Within PBE0, RhBiS (No. 198) is found to have a median energy of the optical transitions of 3.550 eV.
Within r2SCAN+rVV10, a sheet of InAlSe3 (remark: doubtful) is found to have an ionization potential of 6.53 eV.
Within SevenNet-l3i5 (machine-learned potential), the Heusler TiCo₂Ge(110) surface (4.1 Å film) is found to have a surface energy of 1.56 J/m².
Within PBEsol, the Cd₄HgSe₂Te₃(010) surface (No. 160) (4.5 Å film) is found to have an ionization potential of 5.41 eV.
Within HSE03, Zr6Si2O15F (Cm) (far pair) (remark: doubtful: it includes the strain energy of another functional's geometry) is found to have an interaction energy of the pair (negative for attraction) of -0.901 eV.
Within mBEEF, Hf₂Ti₃MoSi₄ (No. 6) is found to have a formation energy of -0.69 eV per atom.
Within r2SCAN, Mo₄WAl (No. 12) is found to have a lattice constant a of 9.893 Å, a lattice constant b of 3.146 Å, a lattice constant c of 6.315 Å, a density of 10.61 g/cm³, a mean distance to the nearest neighbour of 2.689 Å and a β of the conventional cell of 108.8 °.
Cu2Fe2Co2SnGe3 (Pmm2) was studied in PBEsol, where its mean distance from Sn to its 6 nearest neighbours equals 2.550 Å.